Computed values

| Crystal | Space group | Functional | Shear modulus (Hill average) [GPa] | Young's modulus (Hill average) [GPa] | Poisson's ratio (Hill average) | Longitudinal speed of sound in a polycrystal [km/s] | Transverse speed of sound in a polycrystal [km/s] | Elastic Debye temperature [K] |
|---|---|---|---|---|---|---|---|---|
| Co$_{4}$Pt$_{3}$Ni | Immm, orthorhombic | SevenNet-l3i5 (machine-learned potential) | 92.41 | 247.5 | 0.339 | 5.127 | 2.530 | 362.9 |